Simulation summary

compound & symmetry & system & method & remark & result \\
\hline
Pt2CuIn & P4/mmm & - & PBEsol + Boltzmann transport with electron-phonon scattering & the same calculation in r2SCAN missed its lab check & electrical resistivity due to phonon scattering at 295 K, current along a 8.83 uOhm cm; ρ$_{c}$(295 K), phonon-limited 5.37 uOhm cm; electron-phonon resistivity ρ$_{e}$-ph at 295 K (inverse of the orientationally averaged conductivity) 7.27 uOhm cm; electron mean free path λ at 295 K, from the ρλ product and the phonon-limited resistivity 21.1 nm \\
NbPd2 & Immm & - & r²SCAN + Boltzmann transport & this method missed its lab check & electrical resistivity due to phonon scattering at 295 K, current along a 9.85 uOhm cm; electrical resistivity due to phonon scattering at 295 K, current along b 10.5 uOhm cm; ρ$_{c}$(295 K), phonon-limited 20.5 uOhm cm; direction-averaged phonon-limited resistivity at 295 K 12.2 uOhm cm \\
Ta$_{2}$Be & I4/mcm & - & RPBE + Boltzmann transport & the same calculation in r2SCAN missed its lab check; the mean free path is too short for Boltzmann transport to be reliable & electrical resistivity due to phonon scattering at 295 K, current along a 39.6 uOhm cm; ρ$_{c}$(295 K), phonon-limited 24.3 uOhm cm; direction-averaged phonon-limited resistivity at 295 K 32.7 uOhm cm \\
MoP$_{2}$ & Cmc2$_{1}$ & lattice constants a < c < b & r²SCAN + Boltzmann transport with electron-phonon scattering & this method missed its lab check & electrical resistivity due to phonon scattering at 295 K, current along a 45.0 uOhm cm; electrical resistivity due to phonon scattering at 295 K, current along b 53.4 uOhm cm; ρ$_{c}$(295 K), phonon-limited 28.6 uOhm cm; electron-phonon resistivity ρ$_{e}$-ph at 295 K (inverse of the orientationally averaged conductivity) 39.5 uOhm cm; electron mean free path λ at 295 K, from the ρλ product and the phonon-limited resistivity 13.0 nm \\
LiAg2Al & Fm-3m & - & RPBE + Boltzmann transport & the same calculation in r2SCAN missed its lab check & intrinsic (phonon-limited) resistivity ρ at 295 K 5.32 uOhm cm; intrinsic (phonon-limited) resistivity ρ at 373 K 6.87 uOhm cm; intrinsic (phonon-limited) resistivity ρ at 673 K 12.7 uOhm cm \\
SrAu5 & P6/mmm & - & RPBE + Boltzmann transport & the same calculation in r2SCAN missed its lab check & electrical resistivity due to phonon scattering at 295 K, current along a 22.9 uOhm cm; ρ$_{c}$(295 K), phonon-limited 9.33 uOhm cm; direction-averaged phonon-limited resistivity at 295 K 15.4 uOhm cm \\
delta′-Al$_{3}$Li & Pm$\bar{3}$m & - & PBEsol + Boltzmann transport with electron-phonon scattering & the same calculation in r2SCAN missed its lab check & intrinsic (phonon-limited) resistivity ρ at 295 K 4.67 uOhm cm; electron mean free path λ at 295 K, from the ρλ product and the phonon-limited resistivity 17.1 nm \\
LaNi$_{2}$Si & R$\bar{3}$m & - & r²SCAN + spin-orbit coupling + Boltzmann transport & the same calculation in r2SCAN missed its lab check & electrical resistivity due to phonon scattering at 295 K, current along a 12.3 uOhm cm; ρ$_{c}$(295 K), phonon-limited 47.3 uOhm cm; direction-averaged phonon-limited resistivity at 295 K 16.3 uOhm cm \\